Within HSE06, Hf$_3$Ni$_4$As$_4$ (hafnium nickel arsenide) in Fmm2 is found to have a theoretical widest band gap in the vicinity of the Fermi level of 0.760 eV and a theoretical highest occupied to lowest unoccupied eigenvalue gap of 0.760 eV.
The (010) surface plane of NbCoAs (niobium cobalt arsenide) in Pnma (3.7 Å thick) was studied in HSE06 (remark: doubtful: it includes the strain energy of another functional's geometry), where its γ$_{surf}$ equals 1.95 J/m2.
SrIn$_6$Ga$_2$ intermetallic in P4/mmm was studied in PBEsol, where its density of electronic states g(E) within roughly 0.4 eV on either side of the Fermi level equals 0.430 states/eV per atom.
Within MEAM (force field), the (10-11) surface of Co4Cu in R-3m (4.2 Å film) is found to have a γ$_{surf}$ of 1.99 J/m2.
W$_5$Ta$_3$Mo intermetallic in Imm2 was studied in OFR2, where its density of electronic states g(E) within roughly 0.4 eV on either side of the Fermi level equals 0.493 states/eV per atom.
The (110) surface plane of ordered AlP$_{0.5}$As$_{0.5}$ in I$\bar{4}$2d (9.8 Å thick) was studied in HISS (remark: doubtful: it includes the strain energy of another functional's geometry), where its γ$_{surf}$ equals 0.99 J/m2.
The (010) surface plane of double perovskite Ca$_2$AlTaO$_6$ (10.8 Å thick) was studied in r2SCAN+rVV10, where its γ$_{surf}$ equals 1.85 J/m2.
Within PBEsol+DMFT, MoFePtNi in I-4m2 is found to have a largest local d moment surviving at long times in the paramagnet of 1.597 μB, a highest instantaneous on-site magnetic moment of the d electrons of 2.269 μB and a mass enhancement m*/m of 2.673.
FeRh$_2$S$_4$ (iron rhodium sulfide) in I4$_1$/amd was studied in PBEsol, where its density of electronic states g(E) within roughly 0.4 eV on either side of the Fermi level equals 0.564 states/eV per atom.
Within HSE06, Fe$_{\mathrm{W}}$ in hP12-tungsten diboride in P6$_3$/mmc (1 in every 16 substituted) is found to have a density of electronic states g(E) within roughly 0.4 eV on either side of the Fermi level of 0.215 states/eV per atom, a spin polarization P close to the Fermi level of -2.18 %, a total magnetic moment per cell of 2.936 μB and a largest local spin magnetic moment μ$_{spin}$ of 3.110 μB.
Within r2SCAN+D3(BJ)+SOC, Pt$_5$Cu$_6$Zn intermetallic in Immm (remark: doubtful: it includes the strain energy of another functional's geometry) is found to have a formation enthalpy of -0.20 eV per atom.
Within r2SCAN, YCu2O4 in I41/a is found to have a density of electronic states g(E) within roughly 0.4 eV on either side of the Fermi level of 0.235 states/eV per atom, a spin polarization P close to the Fermi level of 86.73 % and a largest local spin magnetic moment μ$_{spin}$ of 0.322 μB.
Within AM05, Ni$_2$AuCuSn$_4$ intermetallic in P$\bar{3}$m1 (remark: doubtful: it includes the strain energy of another functional's geometry) is found to have a formation enthalpy of -0.12 eV per atom.
Within HSE03, a (110) film of IrCoCuAl (about 8 Å thick, with Ni for the outermost Al) is found to have a net spin moment of 0.75 μB per atom.
The (110) surface of Cd2SeTe in I-42d (4.4 Å film) was studied in HSE06, where its γ$_{surf}$ equals 0.21 J/m2.
Within PET-OMat-S (machine-learned potential), a neutral Ag-on-Te antisite (site 2 of 2) in Ag5BiTe6 in C2/m (36-atom cell, from the pure elements) is found to have a ΔE$_f$ of 0.71 eV.
The (100) surface of MgTaGe in P4/nmm (11.9 Å film) was studied in PBEsol, where its work function Φ equals 4.25 eV.
A two-dimensional (2D) nanosheet of rhombohedral chromic chloride (1L nanosheet) was studied in rev-vdW-DF2+SOC, where its largest local spin magnetic moment μ$_{spin}$ equals 2.843 μB and its maximum on-site orbital magnetic moment (absolute value) equals 0.021 μB.
Within PBEsol, the (110) surface plane of MnPdGa$_2$ intermetallic in P4/mmm (7.9 Å thick) is found to have a net spin moment of 0.69 μB per atom.
Within PBEsol, Ti$_2$VPt intermetallic in Ama2 is found to have a bulk elastic modulus of 194 GPa.
Within optPBE-vdW, Ni$_{\mathrm{Au}}$ in TaRuAu intermetallic in I4mm (1 in every 9 substituted) is found to have a theoretical highest occupied to lowest unoccupied eigenvalue gap of 0.000 eV.
Within r2SCAN+D3(BJ), W$_{\mathrm{Ag}}$ in AgNCO in P2$_1$/m (1 in every 8 substituted) (remark: doubtful) is found to have a ΔE$_{sub}$ of 3.98 eV.
Within OFR2, Va$_{\mathrm{O}}^{×}$ (next to 2 V and 1 W) in W$_2$TiVO$_8$ (tungsten titanium vanadium oxide) in P2/m (24-atom supercell, referenced to the pure elements) (remark: not the ground state; doubtful: it includes the strain energy of another functional's geometry) is found to have a ΔE$_f$ of 5.76 eV.
Within HSE06, Va$_{\mathrm{Al}}^{×}$ in Ti$_2$Al intermetallic in P$\bar{6}$2m (supercell of 36 atoms) is found to have a density of electronic states g(E) within roughly 0.4 eV on either side of the Fermi level of 0.531 states/eV per atom.
A (100) film of YAu (about 11 Å thick, with Co for the outermost Au) was studied in PBEsol, where its work function Φ equals 3.15 eV.
The (010) surface of CaO2 in Pna21 (3.6 Å film) was studied in SCAN (remark: doubtful: it includes the strain energy of another functional's geometry), where its γ$_{surf}$ equals 1.07 J/m2.
VPt$_{12}$Pd$_3$ intermetallic in P4/mmm was studied in r2SCAN, where its formation enthalpy equals -0.17 eV per atom.
Within PBEsol, Bi$_{\mathrm{Ta}}$ in HfTaN (hafnium tantalum nitride) in P4/nmm (1 in every 8 substituted) is found to have a ΔE$_{sub}$ of 3.02 eV.
Within HSE12, a neutral O interstitial in Sr2MoAlO6 in Fm-3m (40-atom cell) is found to have a total magnetic moment per cell of 2 μB and a largest local spin magnetic moment μ$_{spin}$ of 0.595 μB.
Va$_{\mathrm{Ge}}^{×}$ (site 4 of 8) in Ge$_2$Si in Cm (Ge-rich environment, 72 atoms per supercell) was studied in r2SCAN+rVV10 (remark: doubtful), where its ΔE$_f$ equals 2.91 eV.
MgFe$_3$O$_4$ (magnesium iron oxide) in Pm$\bar{3}$m was studied in mBEEF, where its average volume per atom equals 9.7 Å³ per atom.
LaYNb$_2$O$_8$ (lanthanum yttrium niobium oxide) in I$\bar{4}$ was studied in HSE06, where its theoretical E$_g$ equals 5.69 eV.